Computed values

an N vacancy with added O near the interface of Si3N4 on Si(001), 0.3 Å into the amorphous Si3N4 from interface 1 by HSE (remark: one site in one model; one charge is only metastable; the defect moves or rebonds away from this site; includes a wider rearrangement of the stack; its depth differs with its charge; this method missed its lab check) → (+1/0) charge transition level above the Si VBM 1.73 eV
gas-phase dissociative ionization e⁻ + Zr(OMe)3(OSiMe3) → Zr(OMe)2(OSiMe3)⁺ (rearranged) + OCH3 + 2 e⁻ by PBE0-D3(BJ)//ωB97X-D3(BJ) (remark: not checked against measurements) → thermochemical threshold E_th(0 K) 10.31 eV
GaP (gallium phosphide), Si dopant on a Ga site adjacent to a Si dopant on a Ga site, charge +1, spin 1/2, about C2v symmetry by DD-PBE0 on HSE06 geometries → total spin population on the Ga atoms 0.25 electrons, total spin population on the P atoms 0.43 electrons, total spin population on the Si atoms 0.32 electrons
a-InZnO (In:Zn = 1:2), Zn atom (bonded to 4 O; 3.82 Å from the defect) at an O vacancy with one H 2.5 Å away (charge -1; as H on metal; the missing O was bonded to 1 In and 3 Zn; the metals nearest to the vacant site are In at 1.6 Å, Zn at 1.8 Å, Zn at 1.8 Å, Zn at 2.1 Å and In at 3.4 Å) by LAK on r2SCAN geometries (remark: such values missed their lab check; a learned potential made the glass; it may ionize in a larger cell; metals trap two of the electrons, and in HSE06 such forms are almost never as stable as charge +1) → C_Q(⁶⁷Zn) -20.5 MHz
reaction Al(CH3)2Cl* + ZrI4* → Al(CH3)2ClI* + ZrI3* on Al-terminated D023-ZrAl3(110) by optB88-vdW//rev-vdW-DF2 (remark: this method puts whole depositions too far uphill) → reaction energy with each species adsorbed separately 0.51 eV
the aqueous conversion of [Cd(C2H3O2)(OH)(H2O)3] (distorted trigonal bipyramidal, singlet, ligand bound by 1 carboxyl O) to [Cd(C2H3O2)(OH)(H2O)] (tetrahedral, singlet, ligand bound by 2 carboxyl O), balanced by liquid water; ligand, in any protonation state: acetate by LC-ωPBE-D3(BJ)/SMD//B3LYP-D4 with no outer waters (remark: not checked against measurements) → standard free energy change ΔG° at 25 °C -5.4 kJ mol⁻¹
hydroxylated monoclinic ZrO2(-111), with 2.3 terminal OH, 2.3 bridging OH and 2.3 H2O per nm², recoil ejection of H2O from the surface, kick along the outward normal to the group H2O as a whole, which has 1 O-Zr bond to the surface and whose O lies 0.23 Å below the highest atom, 1.33 nm² cell at 0 K by HSE06 on r2SCAN geometries (remark: not checked against measurements) → energy cost of removing a neutral H2O group with both fragment and surface held rigid 1.42 eV
single Br atom on free-standing single-layer 1H-WS2 with a monovacancy in the upper S plane by RPBE-D3(0) on r2SCAN+rVV10 geometries (remark: r2SCAN+rVV10 missed the one such barrier measured; bonds of the sheet break open; partly strain, at r2SCAN+rVV10's lattice constant) → energy relative to an adatom on the pristine sheet, at the transition state for passing through 7.24 eV
Si dangling bond (backed by two Si and one O) with added SH near the interface of La-doped HfO2/SiO2 on Si(001), 0.4 Å into the Si from interface 4, the lower (001) face of Si against SiO2 by HSE (remark: one site in one model; its depth differs with its charge) → total spin magnetisation in charge state 0 0.00 μ_B
reaction Ir(Me-amd)(CO)2* → Ir(CO)2* + Me-amd* on Ir(111) precovered with 7.4 Si per nm², 1.61 nm² cell, Me-amd: N,N'-dimethylacetamidinate by harmonic transition-state theory on optB88-vdW//rev-vdW-DF2 (remark: the same calculation in rev-vdW-DF2 missed its lab check on clean surfaces' barriers; the surface itself rearranges; the barrier may be far too high, as the path may not begin at the reactant's lowest pose; the path may rise further; only an estimate, as no saddle converged; may be too fast, as any rise to the separated fragments isn't counted) → base-10 logarithm of the forward reaction rate constant in s⁻¹ at 200 °C -1.1, base-10 logarithm of the forward reaction rate constant in s⁻¹ at 300 °C 1.5, base-10 logarithm of the forward reaction rate constant in s⁻¹ at 400 °C 3.3
third transition state in the aqueous cleavage of the Si-N bond of Si(NH2)F2-N(SiH3)2 (a cluster model of silicon nitride) by HF with HCl, 3 further explicit waters, etchant at 1 mol/L, its parts already together, associative path; at this point: H transfer by B3LYP-D4/C-PCM → Si–N(leaving group) distance 1.868 Å, modulus of the imaginary frequency ω_i 517 cm⁻¹
atomic H on Cp-precovered Mo(321) (2.4 Cp/nm²), 1.67 nm² cell by r2SCAN+rVV10//rev-vdW-DF2 (remark: the same calculation in rev-vdW-DF2 missed its lab check on clean surfaces; the layer has a lower arrangement that the search missed) → formation energy relative to H2(g) -0.80 eV
GaN (gallium nitride), B dopant on a Ga site adjacent to a B dopant on a Ga site, charge +1, C1 symmetry, local vibrational mode: the 13th highest of 13 found about its light atoms, mostly of atoms other than the defect's B and B, in a phonon gap by r²SCAN (remark: its lab check passed, but had no case like this; further local modes may be missing) → harmonic vibrational frequency 365 cm⁻¹, harmonic LVM frequency with the defect's B pair as ¹⁰B–¹⁰B instead of ¹¹B–¹¹B 367 cm⁻¹, harmonic frequency ω with nitrogen-15 substituted for one nitrogen-14 atom at a distance of 1.60 Å from the defect's boron 359 cm⁻¹
thermal ALD of Rh on Rh(111) from Rh(Me-amd)(CO)2, then HI, then H2, doses: 10 Pa for 2 s then 100 Pa for 10 s then 100 Pa for 10 s, with 5 s purges, Me-amd: N,N'-dimethylacetamidinate by a mean-field microkinetic model on RPBE//rev-vdW-DF2 (worse than guessing on published processes) (remark: this model missed its lab check; the model has no sink for the precursor's carbon, so any that stays limits growth; self-limited growth; not yet steady; growth that counts as self-limited may still rise with the dose) → net Rh deposition per ALD cycle at 200 °C 0.25 atoms/nm², net Rh deposition per ALD cycle at 300 °C 2.0 atoms/nm²
interphase-boundary diffusion of Al along the coincidence-matched Cu(111)/W(110) interface, matched at 10:8 surface cells, rotated by 5.3°, W strained by -0.3% and -2.3% by r²SCAN (remark: this method missed its lab check; an idealized interface) → segregation energy referenced to the solute's lowest-energy site in bulk Cu (negative values favor segregation) -0.20 eV
a-GaZnO (Ga:Zn = 5:1), Ga atom (bonded to 4 O; 2.44 Å from the defect) at interstitial H (charge +1; as a hydroxyl; nearest metals Ga at 2.4 Å, Ga at 2.4 Å, Ga at 2.5 Å, Ga at 2.9 Å and Zn at 3.1 Å) by HSE06 on r2SCAN geometries (remark: such values missed their lab check; a learned potential made the glass) → ⁷¹Ga quadrupolar coupling constant C_Q -37.7 MHz